First-principles data

BiRe2O6 in C2/c was studied in HSE06 with spin–orbit coupling, where its Seebeck coefficient α without doping (third most conductive axis, T = 300 K) equals -2 μV/K, its Seebeck coefficient α without doping (third most conductive axis, T = 600 K) equals 2 μV/K and its Seebeck coefficient α without doping (third most conductive axis, T = 900 K) equals 6 μV/K.